amorphous InGaZnO4 of low density (5.24 g/cm³), Zn atom (bonded to 4 O; to 5 O without the defect; 2.55 Å from the defect) at an O vacancy holding one H (charge -1; as H on metal; the missing O was bonded to 2 In and 1 Zn; nearest metals In at 1.6 Å, In at 1.8 Å, Zn at 2.2 Å, Zn at 2.6 Å and In at 3.4 Å) by HSE06 on r2SCAN geometries (remark: such values missed their lab check; a learned potential made the glass; metals trap two of the electrons, and in HSE06 such forms are almost never as stable as charge +1) → ⁶⁷Zn quadrupole coupling constant (C_Q) -22.1 MHz
amorphous phase of In-Ga-Zn-O with 5:1:6 cation stoichiometry, Zn atom (bonded to 4 O at 1.97 to 2.05 Å), undefected host, quenched structure no. 2 by HSE06 on r2SCAN geometries (remark: such values missed their lab check; a learned potential made the glass) → ⁶⁷Zn quadrupole coupling constant (C_Q) 17.2 MHz
amorphous phase of In-Ga-Zn-O with 3:1:2 cation stoichiometry, Zn atom (bonded to 4 O at 1.96 to 2.07 Å), undefected host, quenched structure no. 3 by HSE06 on r2SCAN geometries (remark: such values missed their lab check; a learned potential made the glass) → ⁶⁷Zn quadrupole coupling constant (C_Q) 19.5 MHz
a-InZnO (In:Zn = 1:3), Zn atom (bonded to 4 O at 1.95 to 2.09 Å), undefected host, quenched structure no. 1 by r2SCAN with semicore states (remark: such values missed their lab check; a learned potential made the glass) → ⁶⁷Zn quadrupole coupling constant (C_Q) 23.0 MHz
amorphous In-Ga-Zn oxide (In:Ga:Zn = 1:1:2), Zn atom (bonded to 4 O at 1.90 to 2.11 Å), defect-free, quenched sample 2 by r2SCAN with semicore states (remark: such values missed their lab check; a learned potential made the glass) → ⁶⁷Zn quadrupole coupling constant (C_Q) 40.7 MHz
amorphous phase of In-Ga-Zn-O with 1:3:2 cation stoichiometry, Zn atom (bonded to 4 O at 1.90 to 2.02 Å), undefected host, quenched structure no. 7 by LAK on r2SCAN geometries (remark: such values missed their lab check; a learned potential made the glass) → ⁶⁷Zn quadrupole coupling constant (C_Q) -16.8 MHz
a-GaZnO (Ga:Zn = 1:5), Zn atom (bonded to 4 O; 3.66 Å from the defect) at interstitial H (charge -1; as H on metal; nearest metals Ga at 1.6 Å, Zn at 2.0 Å, Zn at 2.8 Å, Zn at 2.9 Å and Zn at 3.1 Å) by r2SCAN meta-GGA (remark: such values missed their lab check; a learned potential made the glass; usually not the lowest form at this charge; includes a lasting rearrangement of the glass) → ⁶⁷Zn quadrupole coupling constant (C_Q) -13.9 MHz, EFG asymmetry parameter η 0.42
a-InZnO (In:Zn = 1:1), Zn atom (with a share of the trapped electrons; neighbours O at 1.98, 2.06 and 2.10 Å; nearest metal Zn at 2.62 Å; 4.12 Å from the defect) at interstitial H (charge -1; as a hydroxyl; nearest metals Zn at 2.0 Å, In at 2.4 Å, In at 2.7 Å, In at 2.7 Å and In at 3.0 Å) by LAK on r2SCAN geometries (remark: such values missed their lab check; a learned potential made the glass; metals trap two of the electrons, and in HSE06 such forms are almost never as stable as charge +1) → ⁶⁷Zn quadrupole coupling constant (C_Q) -19.4 MHz, EFG asymmetry parameter η 0.18
amorphous phase of In-Ga-Zn-O with 1:1:4 cation stoichiometry, Zn atom (bonded to 4 O; 3.82 Å from the defect) at interstitial H (charge -1; as a hydroxyl; nearest metals Zn at 2.2 Å, Zn at 2.4 Å, Zn at 2.4 Å, Ga at 2.6 Å and In at 2.9 Å) by HSE06 on r2SCAN geometries (remark: such values missed their lab check; a learned potential made the glass; it may ionize in a larger cell; metals trap two of the electrons, and in HSE06 such forms are almost never as stable as charge +1; the sign means little, as η is near 1) → ⁶⁷Zn quadrupole coupling constant (C_Q) 24.2 MHz
amorphous In-Ga-Zn oxide (In:Ga:Zn = 1:3:6), Zn atom (bonded to 5 O at 1.93 to 2.20 Å), defect-free, quenched sample 1 by r2SCAN with semicore states (remark: such values missed their lab check; a learned potential made the glass) → ⁶⁷Zn quadrupole coupling constant (C_Q) -13.2 MHz
a-GaZnO (Ga:Zn = 1:2), Zn atom (bonded to 4 O; 3.27 Å from the defect) at an O vacancy holding one H (charge +1; as H on metal; the missing O was bonded to 4 Zn; nearest metals Zn at 1.8 Å, Zn at 2.0 Å, Zn at 2.5 Å, Zn at 3.0 Å and Ga at 3.0 Å) by HSE06 on r2SCAN geometries (remark: such values missed their lab check; a learned potential made the glass) → ⁶⁷Zn quadrupole coupling constant (C_Q) 28.5 MHz
a-GaZnO (Ga:Zn = 1:1), Zn atom (bonded to 4 O; 2.90 Å from the defect) at an O vacancy holding one H (charge -1; as H on metal; the missing O was bonded to 2 Ga and 2 Zn; nearest metals Ga at 1.5 Å, Ga at 1.6 Å, Zn at 1.9 Å, Zn at 2.4 Å and Zn at 2.9 Å) by r2SCAN meta-GGA (remark: such values missed their lab check; a learned potential made the glass; metals trap two of the electrons, and in HSE06 such forms are almost never as stable as charge +1) → ⁶⁷Zn quadrupole coupling constant (C_Q) 23.1 MHz, EFG asymmetry parameter η 0.80
amorphous phase of In-Ga-Zn-O with 3:1:1 cation stoichiometry, Zn atom (bonded to 4 O at 1.91 to 2.12 Å), undefected host, quenched structure no. 4 by LAK on r2SCAN geometries (remark: such values missed their lab check; a learned potential made the glass) → ⁶⁷Zn quadrupole coupling constant (C_Q) 25.4 MHz
amorphous phase of In-Ga-Zn-O with 2:1:2 cation stoichiometry, Zn atom (bonded to 4 O at 1.94 to 2.08 Å) (the lower in coupling of 2 such), undefected host, quenched structure no. 1 by r2SCAN meta-GGA (remark: such values missed their lab check; a learned potential made the glass) → ⁶⁷Zn quadrupole coupling constant (C_Q) 17.1 MHz, EFG asymmetry parameter η 0.37
a-InZnO (In:Zn = 1:5), Zn atom (bonded to 4 O; 3.43 Å from the defect) (the lower in coupling of 2 such) at an O vacancy holding two H (charge 0; as two H on metals; the missing O was bonded to 3 In; nearest metals In at 2.0 Å, In at 2.3 Å, In at 2.8 Å, Zn at 3.5 Å and Zn at 3.6 Å) by r2SCAN meta-GGA (remark: such values missed their lab check; a learned potential made the glass) → ⁶⁷Zn quadrupole coupling constant (C_Q) 29.8 MHz, EFG asymmetry parameter η 0.17
amorphous In-Ga-Zn oxide (In:Ga:Zn = 4:2:3), Zn atom (bonded to 4 O; 3.52 Å from the defect) at an O vacancy holding two H (charge 0; as two H on metals; the missing O was bonded to 3 In and 1 Zn; nearest metals Zn at 2.1 Å, In at 2.2 Å, In at 2.3 Å, In at 2.5 Å and Zn at 3.1 Å) by r2SCAN meta-GGA (remark: such values missed their lab check; a learned potential made the glass) → ⁶⁷Zn quadrupole coupling constant (C_Q) -20.7 MHz, EFG asymmetry parameter η 0.33